r2SCAN gives the lithium thallium aluminum chloride LiTl₂AlCl₆ (#225) (remark: doubtful) a directional harmonic mean hole mass ⟨1/m_h*⟩⁻¹ of 1.196 m_e.
EV93 predicts that the barium magnesium hydride BaMg₂H₆ (#123) (remark: doubtful) has a directional harmonic mean hole mass ⟨1/m_h*⟩⁻¹ of 0.783 m_e.
AK13 predicts that the cesium iridium telluride CsIrTe₂ (#164) has a directional harmonic mean hole mass ⟨1/m_h*⟩⁻¹ of 1.056 m_e.
r2SCAN+rVV10 gives SrPbCd₂O₂S₂ (#156) (remark: doubtful) a directional harmonic mean hole mass ⟨1/m_h*⟩⁻¹ of 3.901 m_e.